Computed values

With DFT (r2SCAN), we obtain for cubic ScRh3C (Pm-3m) a theoretical density of 8.98 g cm⁻³, an energy relative to the most stable decomposition products of 79 meV/atom and a density of states at the Fermi level of 0.09 per eV per atom.
Calculations on Sr4GeP4 (P-43n) with r2SCAN+rVV10 yield a theoretical density of 3.73 g cm⁻³, an energy relative to the most stable decomposition products of -33 meV/atom and a cohesive energy of the solid of 4.06 eV atom⁻¹.
Calculations on orthorhombic RbIn2Ga2P2 (Immm) with DFT-PBEsol yield a theoretical density of 4.53 g cm⁻³ and a density of states at the Fermi level of 0.29 per eV per atom.
Calculations on rhombohedral CdGeP2S6 (R3) with r2SCAN+D4 yield a theoretical density of 3.21 g cm⁻³.